Calculated properties

We ran HSE06 on F6Na2Nb (P42/mnm, no. 136) and found that its calculated direct band gap is 2.43 eV.
When C11H5N3O4 (P-1, no. 2) is calculated with HSE06, the calculated direct band gap is 2.40 eV and the calculated Eg (with SOC) is 2.37 eV.
We ran HSE06 on C14H10BrN3O3S (P-1, no. 2) and found that its calculated direct band gap is 2.62 eV and its calculated Eg (with SOC) is 2.57 eV.
When MoNaO8PuS (I-4, no. 82) is calculated with HSE06, the calculated direct band gap is 2.79 eV.
When Ge2MgMnO6 (P21/c, no. 14) is calculated with r²SCAN+U, the calculated direct band gap is 1.82 eV.
We ran HSE06 on BeHgS2 (Pna21, no. 33) and found that its calculated direct band gap is 2.58 eV, its calculated Eg (with SOC) is 2.56 eV and its calculated minimum direct band gap with spin-orbit coupling is 2.56 eV.
We ran r²SCAN+U on BaLaO6Pu (P-31c, no. 163) and found that its calculated direct band gap is 2.26 eV and its calculated Eg (with SOC) is 1.77 eV.
We ran r2SCAN on Ag2F8InLa (P2/m, no. 10) and found that its calculated direct band gap is 2.25 eV.
We ran HSE06 on C8H3F2NO (P212121) and found that its calculated direct band gap is 3.80 eV and its calculated Eg (with SOC) is 3.80 eV.
When AgCrF4 (Cmmm) is calculated with HSE06, the calculated direct band gap is 3.86 eV.
We ran HSE06 on As2CeO2YZn2 (P4mm, no. 99) and found that its calculated direct band gap is 1.58 eV.
When AuCl6Cs2I (I4/mmm, no. 139) is calculated with HSE06, the calculated direct band gap is 0.83 eV, the calculated Eg (with SOC) is 0.45 eV and the calculated minimum direct band gap with spin-orbit coupling is 0.55 eV.